Simulation summary

Formula & Case & Functional & Remark & Result \\
\hline
α-cristobalite SiO$_{2}$(101) slab bearing 4.9 single silanols (≡Si-OH) per square nanometer of surface & band of the Hf-O stretch of OH bonded to Hf (one mode per cell) at the reacting site after the step Hf-O-H* + Hf(NMe2)4 → Hf-O-Hf(NMe2)3* + HNMe2 (earlier: HfCl4 binds at O-H and loses Cl as HCl, then H2O replaces the grafted group's Cl with OH, releasing HCl (three times)), cell covering 1.6 square nanometres & rev-vdW-DF2 & such values missed their lab check in r2SCAN+rVV10; the product may have lower forms; less sure, as it couples to atoms that were held & harmonic vibrational frequency 608 1/cm \\
m-HfO$_{2}$ & (W$_{\mathrm{Hf}}$–Lu$_{\mathrm{Hf}}$) defect complex, charge -1, spin 1, about C1 symmetry, nucleus: W with 7 O at 1.99 to 2.19 Å, part of the defect and with the most spin & PBEsol on HSE06 geometries & transition-metal guests' couplings missed their lab check; the orbital term is left out, and may be large; the isotropic part lacks core polarization & axial hyperfine parameter b for ¹⁸³W (with A∥ = a + 2b) 9.95 MHz \\